With DFT (PBEsol), we obtain for AuBi intermetallic (P21/m) a volume of 23.6 Å³ per atom.
Calculations on YbGa2P2 (ytterbium gallium phosphide) (P-3m1) with MACE-MPA-0 (machine-learned potential) yield a volume of 20.4 Å³ per atom.
With r2SCAN+rVV10, we obtain for HfNb4Se7Te3 (P3m1) a volume of 24.2 Å³ per atom.
With PET-OMat-S (machine-learned potential), we obtain for Ti5Mo4Ni intermetallic (P4/mmm) a volume of 15.4 Å³ per atom.